Calculated properties

| Formula | Symmetry | Case | Method | Remark | Result |
|---|---|---|---|---|---|
| ScRuNiZn | F-43m | La substituting for Sc, 1 in 8 | HSE06 | - | D(E) averaged from about 0.4 eV below to about 0.4 eV above EF 0.394 states/eV per atom |
| Cd3Al2GaBi3Te3 | Cm | - | SevenNet-l3i5 (machine-learned potential) | - | volume 35.0 Å^3/atom |
| monoclinic W2P3 | #12 | S atom occupying a P lattice site (site 1 of 3), 1 in 18 | r2SCAN+SOC | doubtful: it includes the strain energy of another functional's geometry | substitutional energy -0.37 eV |
| tetragonal NbPd8 | #139 | - | r2SCAN | - | E_f -0.31 eV/atom |